HSE06 + Boltzmann transport with a constant mean free path predicts that YNb$_{6}$Sn$_{6}$ in P6/mmm (crystal structure from r2SCAN) (remark: the same calculation in r2SCAN missed its lab check) has an initial slope dρ_H/dB of the ordinary Hall resistivity for B ∥ a at 295 K (negative if electron-like) of 7.09 ×10⁻¹⁰ m³/C, a low-field ordinary Hall coeff. (295 K, B ∥ c, n-type negative) of 36.3 ×10⁻¹⁰ m³/C and a directionally averaged low-field Hall coefficient R$_{0}$ at T = 295 K of 16.8 ×10⁻¹⁰ m³/C. r2SCAN with spin–orbit coupling + Boltzmann transport with a constant relaxation time predicts that LaPd$_{2}$Ga$_{2}$ in P4/nmm (crystal structure from r2SCAN) (remark: the same calculation in r2SCAN missed its lab check on Hall coefficients for a constant mean free path; a lower, magnetic state may exist; the mean Hall coefficient's sign depends on the scattering that is assumed; so anisotropic that a polycrystal's value can lie far from the mean) has an initial slope dρ_H/dB of the ordinary Hall resistivity for B ∥ a at 295 K (negative if electron-like) of -0.070 ×10⁻¹⁰ m³/C, a low-field ordinary Hall coeff. (295 K, B ∥ c, n-type negative) of 1.13 ×10⁻¹⁰ m³/C and a directionally averaged low-field Hall coefficient R$_{0}$ at T = 295 K of 0.331 ×10⁻¹⁰ m³/C. LAK + Boltzmann transport with a constant relaxation time gives Au5Sn in R32 (r2SCAN structure) (remark: the same calculation in r2SCAN missed its lab check on Hall coefficients for a constant mean free path; the mean Hall coefficient's sign depends on the scattering that is assumed) an initial slope dρ_H/dB of the ordinary Hall resistivity for B ∥ a at 295 K (negative if electron-like) of -1.27 ×10⁻¹⁰ m³/C, a low-field ordinary Hall coeff. (295 K, B ∥ c, n-type negative) of -0.123 ×10⁻¹⁰ m³/C and a directionally averaged low-field Hall coefficient R$_{0}$ at T = 295 K of -0.887 ×10⁻¹⁰ m³/C. r2SCAN with spin–orbit coupling + Boltzmann transport with a constant relaxation time gives Ca$_{3}$Au$_{4}$ in R$\bar{3}$ (crystal structure from r2SCAN) (remark: the same calculation in r2SCAN missed its lab check on Hall coefficients for a constant mean free path) an initial slope dρ_H/dB of the ordinary Hall resistivity for B ∥ a at 295 K (negative if electron-like) of -2.37 ×10⁻¹⁰ m³/C, a low-field ordinary Hall coeff. (295 K, B ∥ c, n-type negative) of -5.19 ×10⁻¹⁰ m³/C and a directionally averaged low-field Hall coefficient R$_{0}$ at T = 295 K of -3.31 ×10⁻¹⁰ m³/C.